DFT results

Y₂Fe₃Al (space group P6₃/mmc) / DFT-r2SCAN / density of states within about 0.4 eV of the Fermi energy 1.051 states/eV per atom / spin polarization P close to the Fermi level -46.18 % / maximum site-projected spin moment 2.643 μ_B
Ca₂Pt₃ZnSi₄ (space group P-4m2), neutral antisite Zn on the Si sublattice (site 3 of 3), calculated in a cell of 40 atoms / DFT-r2SCAN / density of states within about 0.4 eV of the Fermi energy 0.361 states/eV per atom
Ba₂AuAg₃Sn₄ (space group P-4m2), Pd substitutional on Au, substitution level 1/4 / rMS-RPBEl / density of states within about 0.4 eV of the Fermi energy 0.476 states/eV per atom
Sr₃La₃ScSe₈ (space group R-3m), neutral Sr monovacancy, calculated in a cell of 30 atoms / DFT-r2SCAN / density of states within about 0.4 eV of the Fermi energy 0.299 states/eV per atom
ordered Ba₀.₅Ca₀.₅Ni₂Ge (space group P-6m2), Pt substitutional on Ni (6-fold site), substitution level 1/16 / r2SCAN+rVV10 / density of states within about 0.4 eV of the Fermi energy 0.586 states/eV per atom
CrIr3 (space group Pm-3m), V substituting for Cr, 1 in 8 / DFT-HSE06 / density of states within about 0.4 eV of the Fermi energy 0.533 states/eV per atom / spin polarization P close to the Fermi level 37.30 % / net magnetic moment of the simulation cell (spin only) 11.27 μ_B / maximum site-projected spin moment 2.931 μ_B
La₂Sc₄As₂S (space group Cm) / DFT-PBEsol / density of states within about 0.4 eV of the Fermi energy 0.980 states/eV per atom / arithmetic mean of the Voigt and Reuss shear moduli 33.08 GPa / Hill Young's modulus EH 84.08 GPa / frequency of the highest optical mode at Γ in the computed cell 349.8 cm^-1 / E_mix (ref. Sc₆As₂S and La₆As₂S, both C2/m) 76.87 meV/atom / Poisson's ratio νH in the Hill approximation 0.271
Cu₂Ni₅ (space group C2/m) / DFT (LDA) / density of states within about 0.4 eV of the Fermi energy 1.492 states/eV per atom / spin polarization P close to the Fermi level -41.97 % / maximum site-projected spin moment 0.464 μ_B